PET-OMat-S (machine-learned potential) predicts that CoPd3GeSi3 [Pm] has a wavenumber of the lowest-lying optical phonon at the Brillouin zone centre (negative if imaginary) of 97.22 cm⁻¹.

r2SCAN gives SnSi2 [I-4m2] (+0.8% biaxial strain in the (110) plane) a wavenumber of the lowest-lying optical phonon at the Brillouin zone centre (negative if imaginary) of 70.10 cm⁻¹.